Computed values

## amorphous In-Zn oxide (In:Zn = 2:1), O atom (bonded to 2 In and 1 Zn; to 2 In and 2 Zn without the defect; 2.95 Å from the defect) at an O vacancy holding two H (charge +2; as one H on metal and a hydroxyl; the missing O was bonded to 3 In and 1 Zn; nearest metals In at 2.1 Å, In at 2.1 Å, In at 2.6 Å, Zn at 2.9 Å and In at 3.2 Å)
r²SCAN results
remark: not checked against measurements; a learned potential made the glass; without the cell's charged background, about 0.2 eV higher per unit of positive charge; with the core hole its sign may differ
O 1s XPS binding energy shift (initial-state approximation) referenced to the mean of all O sites in the defect-free film: -0.26 eV
defect-induced initial-state shift in the O 1s binding energy of the same atom: -0.17 eV

## corundum (alumina), nitrogen substitutional on oxygen complexed with an yttrium substitutional on aluminum, charge +1, atom: Al with 5 O at 1.79 to 2.05 Å and 1 N at 1.89 Å, 1.9 Å from the defect
HSE06 ΔSCF on r2SCAN geometries results
remark: such values missed their lab check, which had only other elements
Al 2p core-level shift (CLS) referenced to the ideal bulk crystal: 0.41 eV

## HfSSe/GaSe van der Waals bilayer in AbbA CaB stacking, upper HfSSe layer with S facing GaSe, Se facing vacuum and Hf in between, stacking listed bottom to top, anions in uppercase, layers strained to a common in-plane lattice constant
HSE06-D3(BJ) on r2SCAN+rVV10 geometries results
remark: not checked against measurements; sensitive to the layer spacing, which this method didn't relax
energy difference from the AbbA BcA-stacked bilayer: 14.18 meV per unit cell

## hafnon (hafnium silicate), iron in an interstitial position
HSE results
remark: a lower state may be missing; less sure for a partly filled d or f shell; a charge may not be stable; the host's gap may be too narrow; this method missed its lab check
(0/−1) CTL above the VBM: 6.04 eV
(0/−1) CTL below the CBM: 1.21 eV
(−1/−2) CTL above the VBM: 6.18 eV
(−1/−2) CTL below the CBM: 1.06 eV

## InP(110) + 4.1 I/nm² (adsorbed on the bare surface), reaction 1/2 I2(g) → I(surface), 1.47 nm² supercell
r2SCAN+rVV10 results
remark: this method missed its lab check on metals; a rebuilt layer, which a real surface needn't reach
mean differential reaction energy over the range from zero to this coverage: -1.50 eV
average ΔE of reaction over the coverage range from 2.7 per nm² to the present coverage: -1.59 eV

## 4H-SiC (P63mc), Mg on Si's site next to interstitial C, on the quasi-cubic site of Si, net spin 0 μB at charge +2 and 1 μB at charge +1, in a metastable form at charge +1
HISS results
remark: the same atoms are lower as another defect; this method missed its lab check
(+2/+1) CTL above the VBM: 1.23 eV
(+2/+1) CTL below the CBM: 2.45 eV

## H-covered Si(111), reaction Cl(g) + H* → HCl(g) (abstraction by a radical) at a surface Si atom, 1.15 nm² cell
HSE06-D3(BJ)//r2SCAN+rVV10 results
remark: its k-points omit Γ, so the gap may be too wide
calculated thin-slab E_g including surface states prior to reaction: 1.68 eV
slab HOMO energy vs. vacuum before reaction: -5.24 eV
E_LUMO − E_vac of the slab before reaction: -3.56 eV

## CH2CCH(ads) on NiAl(100) with Al termination
optB88-vdW//rev-vdW-DF2 results
remark: the same calculation in rev-vdW-DF2 missed its lab check
E_f (vs. CH4(g), H2(g)): 2.12 eV

## rupture of the Si-O bond between SiF3 and OAl(OH)3 in the monoanionic Al silicate cluster by the HF2⁻ anion in water, with 3 extra explicit water molecules and 1 M etchant, via an associative route
ωB97M-V/C-PCM//B3LYP-D4 results
remark: this method missed its lab check; continuum solvation is poor at so high a charge; another path, with a much lower barrier, may be taken instead; the metal has fewer neighbors than in many solids, so may react far more easily than its film; the metal may hold too few waters; forms with a further bridge, which can be much lower, were left out
maximum Gibbs energy rise from the reactants or any minimum to a later transition state at 25 °C: 36.5 kJ mol⁻¹
log10 k (Eyring, per bond, k in s⁻¹, 25 °C, 1 M etchant): 6.4

## beta-silicon nitride, oxygen substitutional on nitrogen complexed with a vacancy on the nitrogen sublattice, on N bonded to 3 Si at 1.73 Å on average and N bonded to 3 Si at 1.74 Å on average, magnetization 1 μB per cell at charge -1 and 0 μB per cell at charge -2
HISS results
mass-weighted lattice relaxation ΔQ between the -1 and -2 charge states: 2.22 amu^½ Å
ΔR_max between charge states -1 and -2: 0.38 Å

## unmodified rhodium (111), ordered monolayer of the phosphonic acid C10H6F17O3P (R-PO(OH)2 → RPO3H* + ½ H2, R = 1H,1H,2H,2H-perfluorodecyl), packing density 3.22 molecules/nm², 2 per supercell
r2SCAN+rVV10 on rev-vdW-DF2 geometries results
remark: not checked against measurements
SAM formation energy per molecule vs the unfunctionalized surface and gas-phase precursor (negative if exothermic): -2.46 eV
work function of the bare surface: 5.25 eV

## cubic diamond (carbon), substitutional boron impurity complexed with a substitutional magnesium impurity, charge +1, spin 1, about C3v symmetry, nucleus: C with 4 C at 1.50 to 1.56 Å, 1.5 Å from the atom with the most spin, mean of 6 alike
HSE results
¹³C hyperfine tensor eigenvalue with the smallest absolute value: -2.90 MHz
intermediate-magnitude principal value of the ¹³C hyperfine tensor: -6.84 MHz
¹³C hyperfine tensor eigenvalue with the largest absolute value: -7.77 MHz
part of the ¹³C hyperfine constant a_iso due to core-electron spin polarization: -0.50 MHz

## O vacancy near the SiO2 interface on the polar faces of 4H-SiC (model 3), interface 2 between 4H-SiC (C face, (000-1)) and amorphous SiO2, 4.4 Å into the SiO2, 2 Si nearest neighbours
r²SCAN results
remark: one site in one model; shallow levels aren't counted
stable charge state across the 4H-SiC band gap: 0.00 e

## reaction SiN(CH3)2* + H* → HN(CH3)2* + Si* on Sc/Si-terminated ScSi(010) (axes c < a < b)
harmonic transition-state theory on rev-vdW-DF2 results
remark: this method missed its lab check on barriers; a lower path, on which other bonds change too, may exist
log10 of the forward rate constant in s⁻¹ at 200 °C, per site at unit coverages: -6.1
log10 of the forward rate constant in s⁻¹ at 300 °C, per site at unit coverages: -2.7
log10 of the forward rate constant in s⁻¹ at 400 °C, per site at unit coverages: -0.3
log10 of the reverse rate coefficient in s⁻¹ per surface site at 300 °C, for unit coverages of the reacting species: -2.5

## amorphous SiO2 with 4.1 OH/nm², band of the rock of CH2 bonded to C and N (mixed with the rock of CH3 bonded to C; one mode per cell) at the reacting site after the step O-H* + (O)2Hf(NEtMe)2* → (O)3Hf(NEtMe)* + HNEtMe (earlier: Hf(NEtMe)4 binds at O-H and loses NEtMe as HNEtMe, then the grafted group loses NEtMe as HNEtMe to another O-H), 1.5 nm² surface cell
rev-vdW-DF2 results
remark: such values missed their lab check in r2SCAN+rVV10; one small patch, and a learned potential made the glass; the product may have lower forms
harmonic normal-mode frequency: 769 1/cm

## breaking of the Sn-O bond in a cluster model of SnO2, Sn(OH)F2-OSn(OH)3, on reaction with F⁻ in the aqueous phase, plus 3 explicit H2O, etchant conc. 1 M, route beginning with attachment of the incoming group to the metal
r2SCAN-D4/SMD//B3LYP-D4 results
remark: this method missed its lab check; the change with temperature is unreliable; the metal has fewer neighbors than in many solids, so may react far more easily than its film; the metal may hold too few waters; ωB97M-V's barriers on metals are below measured ones; forms with a further bridge, which can be much lower, were left out
log10 k (Eyring, per bond, k in s⁻¹, 80 °C, 1 M etchant): 2.3